HSE06 hybrid DFT predicts that BaPtGa in P63/mmc (remark: doubtful: it includes the strain energy of another functional's geometry) has a formation enthalpy of -0.8 eV/atom.
RPA@PBEsol gives Mo2IrNi in Cmmm (remark: doubtful: it includes the strain energy of another functional's geometry) a formation enthalpy of -0.1 eV/atom.
r2SCAN+D4 gives Cd3Hg2Se3Te2 in Cm (remark: doubtful: it includes the strain energy of another functional's geometry) a formation enthalpy of -0.5 eV/atom.
PET-OMAD-S+D3(BJ) (machine-learned potential) gives BiSb3S4Te2 in Cm a formation enthalpy of -0.3 eV/atom.
DFT (PBEsol) predicts that BaSe3 in P4/mbm has a formation enthalpy of -1.1 eV/atom.
DFT-LDA gives HfW2N2 in Immm a formation enthalpy of -1.1 eV/atom.
DFT (PBEsol) gives Ba3CdSn2O8 in Pm a formation enthalpy of -2.1 eV/atom.
PET-OMat-S (machine-learned potential) predicts that Y3Ru2Cd in P4/mmm has a formation enthalpy of -0.4 eV/atom.
DFT (PBEsol) predicts that YAgSSe in Cmm2 has a formation enthalpy of -1.3 eV/atom.
r2SCAN+SOC gives Ti2SnN in P6_3/mmc a formation enthalpy of -1.2 eV/atom.
r2SCAN meta-GGA predicts that ScTe in P4/nmm has a formation enthalpy of -1.3 eV/atom.
r2SCAN meta-GGA gives Hf2Ta2C3N in Pmmm a formation enthalpy of -1.1 eV/atom.